Sc$_{2}$Ni$_{3}$PtSi$_{4}$ [P$\bar{4}$m2] by DFT-r2SCAN → Sc 3d partial density of states at the Fermi level per eV per Sc atom 0.60, Ni 3d partial density of states at the Fermi level per eV per Ni atom 0.30, Pt 5d partial density of states at the Fermi level per eV per Pt atom 0.26, Si 3p partial density of states at the Fermi level per eV per Si atom 0.24
Nb4SnC2Se [P-6m2] by DFT-r2SCAN → Nb 4d partial density of states at the Fermi level per eV per Nb atom 0.63, Sn 5s partial density of states at the Fermi level per eV per Sn atom 0.028, Sn 5p partial density of states at the Fermi level per eV per Sn atom 0.21, C 2p partial density of states at the Fermi level per eV per C atom 0.073, Se 4p partial density of states at the Fermi level per eV per Se atom 0.090
Sc3Pd2Pt [P-3m1] by DFT-r2SCAN → Sc 3d partial density of states at the Fermi level per eV per Sc atom 0.64, Pd 4d partial density of states at the Fermi level per eV per Pd atom 0.22, Pt 5d partial density of states at the Fermi level per eV per Pt atom 0.21
Hf4GeAs3 [P-3m1] by DFT-r2SCAN → Hf 5d partial density of states at the Fermi level per eV per Hf atom 0.53, Ge 4s partial density of states at the Fermi level per eV per Ge atom 0.004, Ge 4p partial density of states at the Fermi level per eV per Ge atom 0.093, As 4s partial density of states at the Fermi level per eV per As atom 0.005, As 4p partial density of states at the Fermi level per eV per As atom 0.064
Rh3PtZn4 [P4/mmm] by DFT-r2SCAN → Rh 4d partial density of states at the Fermi level per eV per Rh atom 0.63, Pt 5d partial density of states at the Fermi level per eV per Pt atom 0.17, Zn 3d partial density of states at the Fermi level per eV per Zn atom 0.016
TlRhUSe$_{3}$ [Cmcm] by r2SCAN+rVV10 → Tl 6s partial density of states at the Fermi level per eV per Tl atom 0.013, Tl 6p partial density of states at the Fermi level per eV per Tl atom 0.020, Rh 4d partial density of states at the Fermi level per eV per Rh atom 0.60, U 6d partial density of states at the Fermi level per eV per U atom 0.084, U 5f partial density of states at the Fermi level per eV per U atom 1.07, Se 4p partial density of states at the Fermi level per eV per Se atom 0.090
Zr$_{2}$GaN [P6$_{3}$/mmc] by DFT-r2SCAN → Zr 4d partial density of states at the Fermi level per eV per Zr atom 0.47, Ga 4s partial density of states at the Fermi level per eV per Ga atom 0.009, Ga 4p partial density of states at the Fermi level per eV per Ga atom 0.18, N 2p partial density of states at the Fermi level per eV per N atom 0.049
Sc2NiSn6 [Cmmm] by DFT-r2SCAN → Sc 3d partial density of states at the Fermi level per eV per Sc atom 0.54, Ni 3d partial density of states at the Fermi level per eV per Ni atom 0.18, Sn 5s partial density of states at the Fermi level per eV per Sn atom 0.030, Sn 5p partial density of states at the Fermi level per eV per Sn atom 0.21
MgPt$_{2}$Zn$_{2}$ [P4/mbm] by DFT-r2SCAN → Pt 5d partial density of states at the Fermi level per eV per Pt atom 0.13, Zn 3d partial density of states at the Fermi level per eV per Zn atom 0.007
TiWMn2 [P4/mmm] by DFT-r2SCAN → Ti 3d partial density of states at the Fermi level per eV per Ti atom 0.12, W 5d partial density of states at the Fermi level per eV per W atom 0.15, Mn 3d partial density of states at the Fermi level per eV per Mn atom 0.21
BaAu3Al2 [Cmcm] by DFT-r2SCAN → Ba 5d partial density of states at the Fermi level per eV per Ba atom 0.74, Au 5d partial density of states at the Fermi level per eV per Au atom 0.093, Al 3p partial density of states at the Fermi level per eV per Al atom 0.54
Sr$_{3}$Ni$_{2}$Sn$_{4}$ [C2/m] by DFT-r2SCAN → Sr 4d partial density of states at the Fermi level per eV per Sr atom 0.44, Ni 3d partial density of states at the Fermi level per eV per Ni atom 0.64, Sn 5s partial density of states at the Fermi level per eV per Sn atom 0.046, Sn 5p partial density of states at the Fermi level per eV per Sn atom 0.45
Mg$_{2}$PdPt$_{9}$ [P4/mmm] by DFT-r2SCAN → Pd 4d partial density of states at the Fermi level per eV per Pd atom 0.74, Pt 5d partial density of states at the Fermi level per eV per Pt atom 0.89
BaIn4Sn3 [P4/mmm] by DFT-r2SCAN → Ba 5d partial density of states at the Fermi level per eV per Ba atom 0.28, In 5s partial density of states at the Fermi level per eV per In atom 0.078, In 5p partial density of states at the Fermi level per eV per In atom 0.26, Sn 5s partial density of states at the Fermi level per eV per Sn atom 0.077, Sn 5p partial density of states at the Fermi level per eV per Sn atom 0.19
CuSbTe [C2/m] by r2SCAN+rVV10 → Cu 3d partial density of states at the Fermi level per eV per Cu atom 0.052, Sb 5s partial density of states at the Fermi level per eV per Sb atom 0.011, Sb 5p partial density of states at the Fermi level per eV per Sb atom 0.078, Te 5s partial density of states at the Fermi level per eV per Te atom 0.002, Te 5p partial density of states at the Fermi level per eV per Te atom 0.12
Ca$_{2}$Ag$_{2}$Sn [P4/mbm] by DFT-r2SCAN → Ca 3d partial density of states at the Fermi level per eV per Ca atom 0.33, Ag 4d partial density of states at the Fermi level per eV per Ag atom 0.026, Sn 5s partial density of states at the Fermi level per eV per Sn atom 0.036, Sn 5p partial density of states at the Fermi level per eV per Sn atom 0.53
RhZn2Ge [P63/mmc] by DFT-r2SCAN → Rh 4d partial density of states at the Fermi level per eV per Rh atom 0.25, Zn 3d partial density of states at the Fermi level per eV per Zn atom 0.006, Ge 4s partial density of states at the Fermi level per eV per Ge atom 0.039, Ge 4p partial density of states at the Fermi level per eV per Ge atom 0.29
ZrIrAl5 [P4/mmm] by DFT-r2SCAN → Zr 4d partial density of states at the Fermi level per eV per Zr atom 0.72, Ir 5d partial density of states at the Fermi level per eV per Ir atom 0.24, Al 3p partial density of states at the Fermi level per eV per Al atom 0.18
In$_{4}$AsS$_{3}$ [I4/mmm] by DFT-r2SCAN → In 5s partial density of states at the Fermi level per eV per In atom 0.30, In 5p partial density of states at the Fermi level per eV per In atom 0.12, As 4s partial density of states at the Fermi level per eV per As atom 0.025, As 4p partial density of states at the Fermi level per eV per As atom 0.19, S 3p partial density of states at the Fermi level per eV per S atom 0.24
Hf$_{4}$NiCuP$_{2}$ [Pm] by DFT-r2SCAN → Hf 5d partial density of states at the Fermi level per eV per Hf atom 0.87, Ni 3d partial density of states at the Fermi level per eV per Ni atom 0.67, Cu 3d partial density of states at the Fermi level per eV per Cu atom 0.17, P 3p partial density of states at the Fermi level per eV per P atom 0.075
LuNiSn [Pnma] by DFT-r2SCAN → Lu 5d partial density of states at the Fermi level per eV per Lu atom 0.50, Lu 4f partial density of states at the Fermi level per eV per Lu atom 0.002, Ni 3d partial density of states at the Fermi level per eV per Ni atom 0.42, Sn 5s partial density of states at the Fermi level per eV per Sn atom 0.019, Sn 5p partial density of states at the Fermi level per eV per Sn atom 0.32
TbMn$_{6}$Sn$_{6}$ [P6/mmm] by DFT-r2SCAN → Tb 5d partial density of states at the Fermi level per eV per Tb atom 0.66, Mn 3d partial density of states at the Fermi level per eV per Mn atom 0.77, Sn 5s partial density of states at the Fermi level per eV per Sn atom 0.060, Sn 5p partial density of states at the Fermi level per eV per Sn atom 0.29
GaMo$_{3}$Te$_{3}$ [P6$_{3}$/m] by r2SCAN+rVV10 → Ga 4s partial density of states at the Fermi level per eV per Ga atom 0.001, Ga 4p partial density of states at the Fermi level per eV per Ga atom 0.025, Mo 4d partial density of states at the Fermi level per eV per Mo atom 0.13, Te 5s partial density of states at the Fermi level per eV per Te atom 0.002, Te 5p partial density of states at the Fermi level per eV per Te atom 0.024
Sc$_{2}$Rh$_{2}$Zn [Immm] by DFT-r2SCAN → Sc 3d partial density of states at the Fermi level per eV per Sc atom 0.59, Rh 4d partial density of states at the Fermi level per eV per Rh atom 0.28, Zn 3d partial density of states at the Fermi level per eV per Zn atom 0.014
CePt$_{2}$Zn [P6$_{3}$/mmc] by DFT-r2SCAN → Ce 5d partial density of states at the Fermi level per eV per Ce atom 0.63, Ce 4f partial density of states at the Fermi level per eV per Ce atom 3.18, Pt 5d partial density of states at the Fermi level per eV per Pt atom 0.18, Zn 3d partial density of states at the Fermi level per eV per Zn atom 0.010
Ti$_{2}$Ta$_{3}$Ge$_{3}$ [P6$_{3}$/mcm] by DFT-r2SCAN → Ti 3d partial density of states at the Fermi level per eV per Ti atom 1.07, Ta 5d partial density of states at the Fermi level per eV per Ta atom 1.33, Ge 4s partial density of states at the Fermi level per eV per Ge atom 0.025, Ge 4p partial density of states at the Fermi level per eV per Ge atom 0.12
ScNbFe$_{2}$ [Fm$\bar{3}$m] by DFT-r2SCAN → Sc 3d partial density of states at the Fermi level per eV per Sc atom 0.28, Nb 4d partial density of states at the Fermi level per eV per Nb atom 0.49, Fe 3d partial density of states at the Fermi level per eV per Fe atom 0.68
Y3ScAl8 [R3m] by DFT-r2SCAN → Y 4d partial density of states at the Fermi level per eV per Y atom 0.95, Sc 3d partial density of states at the Fermi level per eV per Sc atom 1.09, Al 3p partial density of states at the Fermi level per eV per Al atom 0.27
MgIr$_{6}$Ga$_{5}$ [Cmmm] by DFT-r2SCAN → Ir 5d partial density of states at the Fermi level per eV per Ir atom 0.17, Ga 4s partial density of states at the Fermi level per eV per Ga atom 0.007, Ga 4p partial density of states at the Fermi level per eV per Ga atom 0.050
Y$_{2}$In [P6$_{3}$/mmc] by DFT-r2SCAN → Y 4d partial density of states at the Fermi level per eV per Y atom 1.06, In 5s partial density of states at the Fermi level per eV per In atom 0.008, In 5p partial density of states at the Fermi level per eV per In atom 0.20
MgTaN$_{2}$ [P4/mmm] by DFT-r2SCAN → Ta 5d partial density of states at the Fermi level per eV per Ta atom 0.51, N 2p partial density of states at the Fermi level per eV per N atom 0.069
MgNi$_{9}$In$_{2}$ [R$\bar{3}$m] by DFT-r2SCAN → Ni 3d partial density of states at the Fermi level per eV per Ni atom 0.80, In 5s partial density of states at the Fermi level per eV per In atom 0.16, In 5p partial density of states at the Fermi level per eV per In atom 0.17